compound	symmetry	system	experiment	method	remark	magnetization M [μB per atom]
InGeCrF6	P3	+1.5% uniaxial strain along [11-20]	-	DFT-HSE06	-	0.33
tetragonal Ba2MnZn2As2O2	#139	+1% (001) biaxial strain, out-of-plane dimension fixed	-	TM	-	0.54
tetragonal NdCu2Ge2	#139	-	-	rMS-RPBEl	-	0.64
orthorhombic RhPdAg4	#47	-	-	PBEsol+SOC	-	0.10
orthorhombic NdSF	#67	-	-	DFT-r2SCAN	-	0.00
MnCo5Pd2	I4/mmm	-	-	AM05	-	1.60
CoSnO3	R-3	-	-	r2SCAN+rVV10	-	0.60
Zr3FeRh2	P4/mmm	-	-	PBEsol+SOC	-	0.11
monoclinic CoMo3	#12	-	-	DFT-PBEsol	-	0.31
tetragonal GdOCl	#129	-	-	DFT-r2SCAN	-	2.33
orthorhombic Ni5Al	#65	under uniaxial strain of -4.5% in the [001] direction	-	DFT-r2SCAN	-	0.34
CsCl-type TiCo	-	-	-	r2SCAN+SOC	-	0.43
monoclinic FeCo3Pd2	#10	lattice fixed to that of FeCo3Ni2	-	HISS	-	1.73
tetragonal CaTiCu2	#123	-	-	MS-PBEl	-	0.14
monoclinic Co5Ge	#10	-	-	DFT-HSE06	-	1.48
spinel MgV2O4	-	-	-	r2SCAN+rVV10	not the ground state	0.57
VAu4	I4/m	-	saturation moment per atom = 0.184 μB (Ni4Mo type)	LDA (VWN)	not the ground state	0.35
rhombohedral Ni2SnPbO6	#146	-	-	DFT-HSE06	-	0.40
orthorhombic Mn3Mo	#71	-2.4% (001) biaxial strain, out-of-plane dimension fixed	-	PBEsol+SOC	-	0.73
rhombohedral VSe2	#160	at p = 1 GPa	-	r2SCAN+D3(BJ)	-	0.33
trigonal MnPt2Ni9	#164	-	-	SOGGA11	-	0.83
tetragonal VMoO5	#85	-	-	rVV10	-	0.14
Co2GaGe	Fm-3m	-	-	DFT (LDA)	-	0.25
Rb4IrO4	C2/m	on the lattice of Cs4IrO4	-	DFT-r2SCAN	-	0.33